Simulation summary

Formula & Space group & Theory & Result \\
\hline
CaInVCl$_6$ & P312 & r2SCAN+U+rVV10 & hole effective mass m$_h$* in the (001) plane 1.4 m0; effective hole mass along the crystallographic c axis 0.70 m0 \\
RbAgRe$_2$O$_8$ & C2/m & r²SCAN & effective hole mass parallel to b 4.5 m0; hole effective mass at 5° from the c* axis 50 m0 \\
CePuCl$_6$ & P$\bar{6}$ & r2SCAN+U & effective hole mass along the crystallographic c axis 15 m0 \\
HgReO$_4$Cl & C2/m & r2SCAN+rVV10 & hole effective mass at 4 degrees from the crystallographic c direction 1.3 m0; valence-band hole effective mass at an angle of 4° to the reciprocal axis a* 11 m0 \\
AgScW$_2$O$_8$ & C2/c & r²SCAN & hole eff. mass (4° from a) 3.1 m0; hole effective mass at 4° from the c* axis 5.4 m0; effective hole mass parallel to b 11 m0 \\
IrAg$_{2}$KCl$_{6}$ & R$\bar{3}$ & r2SCAN+rVV10 & hole effective mass m$_h$* in the (001) plane 2.4 m0; effective hole mass along the crystallographic c axis 9.1 m0 \\
CoBO$_3$ & P$\bar{1}$ & r2SCAN+U & effective mass of holes in a direction inclined at 16° to [11$\bar{1}$] 1.7 m0; hole effective mass at 21° from the normal to the ac plane 6.2 m0; effective mass of holes in a direction inclined at 14° to [101] 15 m0 \\
RbICl$_4$ & I4/mcm & r2SCAN+rVV10 & hole effective mass m$_h$* in the (001) plane 39 m0; effective hole mass along the crystallographic c axis 16 m0 \\